When the (100) surface of InAl2P2As (I-4m2) (8.0 Å film) is calculated with r²SCAN, the EA is 4.07 eV.
We ran PET-OMat-S (machine-learned potential) on the neutral sulfur vacancy ($\mathrm{Vac_{S}}$) (next to 2 Mo and 1 V) in a sheet of Mo1 Nb1 S6 V1 (27-atom cell, chemical potentials of the pure elements) and found that its energy of formation is 2.66 eV.
When ordered Ba$_5$As$_{1.5}$P$_{1.5}$ (Amm2, #38) is calculated with PET-MAD-S 1.6 (machine-learned potential) (remark: doubtful: the cell and its end members may not have kept one structure), the E$_{mix}$ (ref. Ba$_5$As$_3$ and Ba$_5$P$_3$, both P63/mcm) is 2.608 meV/atom.
We ran r²SCAN on AuInTe2 (I-42m) and found that its orientationally averaged effective hole mass (harmonic average) is 0.436 m_e.